Simulation summary

evGW0@r²SCAN run on Sr2SiGeO6 (P21) finished: calculated electronic band gap = 6.91 eV
DD-r²SCANH run on GaB₂N₂P (I4̄m2), (110) plane strained biaxially by -1% finished: calculated electronic band gap = 1.95 eV
PBEsol run on Tl₇Sn₃ (C2/m) finished: calculated electronic band gap = 0.00 eV
PBEsol+DMFT run on FeV (Pm-3m), -1% biaxial strain in the (001) plane finished: calculated electronic band gap = 0.00 eV